At the r²SCAN+U+rVV10 level, C₂H₁₀Cr₂N₂O₇ (C2/c) shows an effective electron mass along a* of 10 m_0, an effective electron mass in the b direction of 14 m_0 and an electron effective mass along [001] of 16 m_0.
At the r²SCAN level, Ba₅O₁₀Sb₂ (Cmc2₁) shows an effective electron mass in the b direction of 0.44 m_0, an electron effective mass along [001] of 0.47 m_0 and an a-axis electron effective mass of 0.49 m_0.
According to r²SCAN, Sr3Tc2O7 (I4/mmm) has an in-plane electron effective mass m*_ab of 1.1 m_0 and an electron effective mass along [001] of 28 m_0.
According to r²SCAN, Cl₃La₃O₆U (P6₃/m) has an in-plane electron effective mass m*_ab of 9.1 m_0 and an electron effective mass along [001] of 6.8 m_0.
According to r²SCAN, BrF₂Fr (R3̄m) has an in-plane electron effective mass m*_ab of 1.4 m_0 and an electron effective mass along [001] of 0.98 m_0.
At the r²SCAN level, Al₂Bi₂K₂O₇ (P3̄m1) shows an in-plane electron effective mass m*_ab of 0.59 m_0 and an electron effective mass along [001] of 1.1 m_0.
At the r²SCAN+rVV10 level, WOF₄ (tungsten(VI) oxytetrafluoride) (I4) shows an in-plane electron effective mass m*_ab of 5.6 m_0 and an electron effective mass along [001] of 15 m_0.
At the r²SCAN+rVV10 level, C₁₀H₁₀Cd₂N₄O₁₀ (P2₁/c) shows an effective electron mass in the b direction of 9.0 m_0.
According to r²SCAN+rVV10, MgNpRbTe₃ (Cmcm) has an electron effective mass along [001] of 2.5 m_0, an a-axis electron effective mass of 2.5 m_0 and an effective electron mass in the b direction of 22 m_0.
According to r²SCAN, O₁₉Sr₇W₄ (C2/m) has an effective electron mass in the b direction of 0.52 m_0, a m_e* (16° from [101]) of 14 m_0 and a m_e* along [101̄] of 21 m_0.
At the r²SCAN+U level, GaMn₂O₄ (P4₁22) shows an in-plane electron effective mass m*_ab of 2.7 m_0 and an electron effective mass along [001] of 9.6 m_0.
At the r²SCAN level, AcCuP₂Zn (P3m1) shows an in-plane electron effective mass m*_ab of 0.42 m_0 and an electron effective mass along [001] of 0.27 m_0.
According to r²SCAN, B₂CuF₈Tl (R3̄) has an in-plane electron effective mass m*_ab of 0.82 m_0 and an electron effective mass along [001] of 0.60 m_0.
According to r²SCAN+rVV10, kurnakovite (MgB₃O₃(OH)₅·5H₂O) has a m_e* (13° from a*) of 0.54 m_0, a m_e* (10° from [011]) of 0.55 m_0 and a m_e* (14° from [011̄]) of 0.56 m_0.
At the r²SCAN+U level, FeBO₃ (iron(III) borate) (Pnma) shows an electron effective mass along [001] of 10 m_0, an effective electron mass in the b direction of 20 m_0 and an a-axis electron effective mass of 26 m_0.
According to r²SCAN+rVV10, ClH₅Rb₆ (C2/m) has an electron effective mass at 6° from the normal to the ab plane of 0.80 m_0, an electron effective mass at 6° from the a axis of 0.86 m_0 and an effective electron mass in the b direction of 0.93 m_0.